crystal & space group & case & theory & remark & result \\
\hline
reaction Si(CH3)(OC(CH3)(CHC(CH3)(O)))* → acac* + SiCH3* on Ni(111) & - & acac: acetylacetonate & harmonic transition-state theory on RPBE//rev-vdW-DF2 & the saddle has no imaginary mode on a rigid slab & log10 of the forward rate coefficient in s⁻¹ at 200 °C 5.5; log10 of the forward rate coefficient in s⁻¹ at 300 °C 6.8; log10 of the forward rate coefficient in s⁻¹ at 400 °C 7.6; 300 °C reverse rate constant per site at unit coverages, log10(k/s⁻¹) 8.2 \\
the 180° domain wall on (31-40) in wurtzite ZnO & - & an IDB* with a kink every 3½ cells, whose step moves those kinks, at +5% biaxial strain across the polar axis & r2SCAN+rVV10 & not checked against measurements; small changes of the gap are unreliable & computed energy band gap (of a single domain, on the supercell's k-mesh) 1.3 eV; computed energy band gap (with the walls, on the supercell's k-mesh) 1.2 eV; upward shift of the valence band top from its single-domain position 0.01 eV; conduction band minimum relative to that of a single domain 0.01 eV \\
substitutional nitrogen impurity (N_O) in low-density (4.75 g cm⁻³) amorphous InGaZnO4 & - & charge +1, as N bonded to an O, with O bonded to In at 2.11 Å, and N bonded to Ga at 1.90 Å, In at 2.11 Å, In at 2.24 Å & r²SCAN & a learned potential made the glass & r(O–N) 1.463 angstrom; highest harmonic vibrational frequency of the defect atoms (host fixed) 856 cm-1; q_Bader of that O -0.80 e; q_Bader of that N -0.88 e \\
the aqueous cleavage of the Si-Ge bond of SiH(GeH3)(OH)-GeH3 (a cluster model of SiGe) by OH⁻ & - & 3 further explicit waters, etchant at 1 mol/L, associative path & r2SCAN-D4/SMD//B3LYP-D4 & this method missed its lab check; ωB97M-V's barriers for Ge and SiGe are far above those from measured etch rates & ΔG‡(25 °C, largest rise from reactants or any earlier minimum) 53.6 kJ mol⁻¹; log10(k_Eyring/s⁻¹) per bond at 25 °C with 1 mol/L etchant 3.4 \\
orthorhombic Ca2InN & Cmcm & r²SCAN geometry, a < c < b setting & r2SCAN + spin-orbit coupling + Boltzmann transport with a constant relaxation time & the same calculation in r2SCAN missed its lab check on Hall coefficients for a constant mean free path; so anisotropic that a polycrystal's value can lie far from the mean; numerically unsure, as it hardly conducts in one direction & low-field Hall coefficient R_0 for H ∥ a at T = 295 K 9.11 ×10⁻¹⁰ m³/C; ordinary Hall effect (OHE) coefficient in a weak b-axis magnetic field at 295 K (negative for electrons) 7.67 ×10⁻¹⁰ m³/C; ordinary weak-field Hall coefficient at 295 K with the field along the c axis (negative for electron-like carriers) -0.161 ×10⁻¹⁰ m³/C; 295 K ordinary Hall coeff. (low field, avg. over directions, − for electrons, + for holes) 5.54 ×10⁻¹⁰ m³/C \\
Si-terminated TaSi2(10-12) with one Ta atom 4.2 Å below the surface replaced by W & - & - & rev-vdW-DF2 & this method missed its lab check on pure metals & substitution energy of W for Ta relative to bulk W and bulk Ta 0.60 eV \\
an adatom of In on free-standing monolayer 1T-PtSe2 & - & - & rev-vdW-DF2 & not checked against measurements & neutral defect formation energy relative to bulk In 0.68 eV \\
B3 aluminum arsenide & - & interstitial W (W_i) & DD-RSH-CAM & a lower state may be missing; this method missed its lab check & lowest stable charge state 0.00 e \\
amorphous mixed oxide of indium, gallium and zinc in the atomic proportions 2:3:1 & - & H atom (of a hydroxyl; nearest O at 1.004 and 1.64 Å; its O has Ga at 1.90 Å (which has 4 O), In at 2.12 Å (6 O)) at interstitial H (charge -1; as a hydroxyl; nearest metals Ga at 2.5 Å, In at 2.5 Å, Ga at 2.6 Å, Ga at 3.0 Å and Ga at 3.0 Å) & r²SCAN & such values missed their lab check, which had only other elements; a learned potential made the glass; it may ionize in a larger cell; metals trap two of the electrons, and in HSE06 such forms are almost never as stable as charge +1 & ²H quadrupole coupling constant C_Q 0.180 MHz; η_Q 0.09 \\
short-circuited TiN(111)/Hf0.5Zr0.5O2(001)/TiN(111) capacitor with a polar Pca2_1 film and Ti-terminated electrodes & - & 8 cation planes thick, ordered alloy, rock-salt TiN strained to fit the film, abrupt single-domain model, polarization counted from cubic fluorite, with 1/2 O added for each outermost cation at its top interface, polarized away from the top interface, planes counted from the interface that the polarization points away from & r2SCAN+rVV10 & not checked against measurements; the film became distorted at an interface & mean Bader charge per cation in cation plane 1 2.51 e; mean Bader charge per cation in cation plane 2 2.67 e; mean Bader charge per cation in cation plane 3 2.67 e; mean Bader charge per cation in cation plane 4 2.67 e; mean Bader charge per cation in cation plane 5 2.67 e; mean Bader charge per cation in cation plane 6 2.63 e \\
single Sn atom on freestanding pristine monolayer 1T-HfS2 & - & adsorbed state, relaxed & r2SCAN+rVV10 & the spin state depends on the k-mesh & site-projected moment of Sn (Hirshfeld scheme) 0.04 μ_B; total magnetization 2 μ_B \\
free pair of neutral cadmium and cesium atoms & - & lowest state found, φ defined by V(r) = (Z_1Z_2e²/4πε_0r)φ(r) & scalar-relativistic r2SCAN & not checked against measurements & screening function of the repulsive pair potential at 1.4 Å 0.00216; screening function of the repulsive pair potential at 1.5 Å 0.00161; screening function of the repulsive pair potential at 1.6 Å 0.00122; screening function of the repulsive pair potential at 1.8 Å 0.000710; screening function of the repulsive pair potential at 2 Å 0.000427; screening function of the repulsive pair potential at 2.2 Å 0.000264 \\
4H-silicon carbide & - & substitutional Co impurity at the Si site (Co_Si), hexagonal Si site, spin moment 4 μB in charge state -1 and 3 μB in charge state -2 & r²SCAN & the spin is unsure; such energies were too low in their lab check & vertical emission energy for radiative capture of an electron by the defect in charge state -1 0.74 eV; vertical optical ionization energy, electron to the conduction band, initial charge state -2 1.18 eV; E_em for hole capture at q = -2 (vertical, if radiative) 1.43 eV; E_opt (vertical), hole photoionization to the valence band from charge -1 1.87 eV \\
freestanding (111)-oriented cubic Fm-3m ZrO2 thin film with a thickness of 5 cation layers & - & adsorbates: none, symmetry: constrained & LDA on r2SCAN+rVV10 geometries & not checked against measurements; keeps its phase only while its symmetry is held & E_surf (mean of both faces) 1.3 J m⁻²; relative energy with the bulk monoclinic (P21/c) phase set to zero 447.2 meV per cation; vacuum-level difference ΔE_vac between the two sides (absolute value) 0.00 eV \\
thermal ALD of CoSi2 on Si-terminated CoSi2(111) from Co(CO)3(NO), then SiH2I2 & - & doses: 10 Pa for 2 s then 100 Pa for 10 s, with 5 s purges & a mean-field microkinetic model on RPBE//rev-vdW-DF2 (worse than guessing on published processes) & this model missed its lab check; the model has no sink for the precursor's carbon, so any that stays limits growth; saturation is unsure, as dense layers rebuild the surface; no growth of CoSi2; that may be false, as this functional puts deposition too far uphill & net growth per cycle of cobalt at a deposition temperature of 400 °C 0.00 atoms/nm²; net growth per cycle of silicon at a deposition temperature of 400 °C 0.00 atoms/nm² \\
gaseous MgI(NH2) & - & name: amidoiodomagnesium & binary-encounter-Bethe (BEB) theory on Hartree-Fock orbitals with an ωB97M-V threshold & not checked against measurements & ⟨σ_ion v⟩ for Maxwellian electrons at kT_e = 2 eV 6.3e-16 m³/s; ⟨σ_ion v⟩ for Maxwellian electrons at kT_e = 3 eV 4.4e-15 m³/s; ⟨σ_ion v⟩ for Maxwellian electrons at kT_e = 5 eV 2.3e-14 m³/s; ⟨σ_ion v⟩ for Maxwellian electrons at kT_e = 10 eV 9.8e-14 m³/s \\
Ge_2Si≡Ge• near SiO2 on relaxed Si0.25Ge0.75(001) & - & 0.5 Å into the Si0.25Ge0.75 from interface 2, total charge 0, reaction: Ge• + H2 → Ge-H + H & HISS & one path at one site in one model; the released atom ends up bonded, not free; the reactants have a lower arrangement; the same calculation in HSE06 missed its lab check & formation energy of the initial state from the neutral dangling bond and gas-phase H2 0.70 eV \\
the gas-phase dissociation ZnCl2(NMe3)⁺ (in loosely held pieces) → ZnCl2⁺ + NMe3 & - & - & ωB97M-V//ωB97X-D3(BJ) & not checked against measurements & ΔE_diss(0 K) 4.31 eV \\
gas-phase dissociation Ta(NEt)F3 → TaF3 + NEt & - & - & B2GP-PLYP-D3(BJ)//ωB97X-D3(BJ) & not checked against measurements & D_0 6.03 eV \\
Al(hfac)(CH3)2 adsorbed on Rh(111) & - & hfac: hexafluoroacetylacetonate & rev-vdW-DF2 & this method missed its lab check on binding energies; a bond is so stretched that an adsorbate may be little more than its pieces; some starts fell apart, so it may be short-lived & G_ads (harmonic), 10 Pa, 200 °C -1.03 eV; G_ads (harmonic), 10 Pa, 300 °C -0.68 eV; G_ads (harmonic), 10 Pa, 400 °C -0.35 eV \\
an isolated pair of neutral Ca and Xe atoms & - & lowest electronic state found, relative to the separate atoms & scalar-relativistic MP2 & not checked against measurements & E_int at R = 0.25 Å 11010.3 eV; E_int at R = 0.3 Å 7141.6 eV; E_int at R = 0.35 Å 4825.2 eV; E_int at R = 0.4 Å 3398.8 eV; E_int at R = 0.45 Å 2481.6 eV; E_int at R = 0.5 Å 1858.1 eV \\
one niobium atom incorporated on the silicon sublattice in the outermost plane of the silicon-terminated (111) face of NiSi2 & - & Nb does not stay on-site when relaxed & rev-vdW-DF2 & - & Nb height above the topmost atoms of the clean surface -2.17 angstrom; shift of Nb from its lattice site 2.17 angstrom; r(Nb–nearest Si) 2.50 angstrom; r(Nb–nearest Ni) 2.76 angstrom; AIM atomic charge q_Nb 0.79 e; largest shift in a host atom's position 0.35 angstrom \\
dimerized Ge(100)-(2×1) with one terminal Ge-Br bond per dimer atom & - & etch step (*Ge)2(*GeBr)GeBr + HBr(g) → (*Ge)2GeBr2 + *GeHBr (HBr breaking the Ge-Ge dimer bond), computational cell spanning 1.28 nm² in the surface plane & r2SCAN+rVV10 & not checked against measurements & reactant adsorption energy (negative if bound) -0.20 eV; ΔE_rxn from isolated reactants to product 0.42 eV \\
clean Co(0001) & - & reaction [C6H5N]H* + HfCl4 → [C6H5N]HfCl3* + HCl at a full inhibitor layer of aniline (bound by aniline → C6H6N* + ½ H2; 2.0 per nm²), supercell area 1.47 nm², p_gas = 10 Pa & transition-state theory on r2SCAN+rVV10 & not checked against measurements; from a constrained structure, not a true saddle; the true top may be higher; with estimated vibrations & Arrhenius activation energy for reaction from the adsorbed state (250 °C) 1.78 eV; base-10 logarithm of the Arrhenius A factor for reaction from the adsorbed precursor state in s⁻¹ at 250 °C 13.1; lg(k/s⁻¹) for the reaction starting from the adsorbed state, 250 °C -4.0; log10 of the fraction of impinging molecules that react at 250 °C -1.7 \\
tetragonal pentatungsten trisilicide (W5Si3) & I4/mcm & antisite Si on the W sublattice (Si_W), W-16k site & PBEsol + defect scattering theory & not checked against measurements; spin-orbit coupling would change it & isotropic average of the dilute-limit defect resistivity per at.% 43.7 μΩ cm per at.% \\
α-Ga2O3 & R-3c & interstitial Zn & HSE06 & a further charge may be stable; a lower state may be missing; this method missed its lab check & highest thermodynamically stable charge state 2 e; lowest stable charge state 0.00 e \\
SiMe3(OH) adsorbed on bare W(110) & - & molecular adsorption, coverage 0.88 nm⁻² & rev-vdW-DF2 & - & shortest O-W bond length between adsorbate and surface 2.21 angstrom \\
α-Al2O3(0001) hydroxylated to 15.3 bridge-bonded OH per nm² & - & ordered monolayer of the aminosilane C14H16F17NSi (O-H* + R-SiMe2(NMe2) → O-SiMe2R* + HNMe2, R = 1H,1H,2H,2H-perfluorodecyl), surface density 3.41 molecules per nm², 2 in each cell & r2SCAN+rVV10 on rev-vdW-DF2 geometries & not checked against measurements & SAM formation energy per molecule vs the unfunctionalized surface and gas-phase precursor (negative if exothermic) 0.44 eV \\
model native oxide of Cu: Cu2O(100), bridging OH coverage 5.6 per nm² & - & MoCl5 adsorbed on a full inhibitor layer of aniline (bound by aniline + OH* → C6H6N* + H2O; 4.2 per nm²), cell footprint 1.43 nm² & r2SCAN+rVV10 & not checked against measurements; the adsorbed precursor is ionized, so this holds only at about one per cell & energy change on adsorption of the intact molecule (negative if bound) -0.98 eV \\
zinc blende ZnSe & - & substitutional Be impurity at the Zn site (Be_Zn), with 1 × 10²⁰ cm⁻³ of charge-neutral defects & PBEsol (partly with r2SCAN force constants) + T-matrix and Boltzmann transport & the same calculation in r2SCAN missed its lab check; a lower structure may have been missed; this charge state may not be the stable one & mean phonon scattering rate at 0.5 THz due solely to defect-induced IFC changes 0.012 ns⁻¹; mean phonon scattering rate at 1 THz due solely to defect-induced IFC changes 0.31 ns⁻¹; mean phonon scattering rate at 1.5 THz due solely to defect-induced IFC changes 3.4 ns⁻¹; mean phonon scattering rate at 2 THz due solely to defect-induced IFC changes 20 ns⁻¹; mean phonon scattering rate at 3 THz due solely to defect-induced IFC changes 31 ns⁻¹ \\
parallel-oriented vdW heterobilayer of PtS2 on GaS whose stacking order changes from AbbA BcA to AbbA CaB by in-plane translation & - & stacking sequence read from the bottom up, capital letters denote anions, lattice-matched by strain & LDA & not checked against measurements & unit-cell parameter 3.525 angstrom; change in the electrostatic potential offset (upper vacuum plateau minus lower) 174.9 mV; switchable out-of-plane polarization P_2D (half the absolute change in dipole per area) 0.774 pC/m; sliding barrier (out of AbbA BcA stacking) 22.11 meV per unit cell; sliding barrier per area (out of AbbA BcA stacking) 2.054 meV/Å²; sliding barrier (out of AbbA CaB stacking) 17.10 meV per unit cell \\
gas-phase dissociation Rh(CO)(CNMe) → Rh(CO) + CNMe & - & CNMe: methyl isocyanide & CCSD(T)//ωB97X-D3(BJ) & not checked against measurements & D_0 1.85 eV \\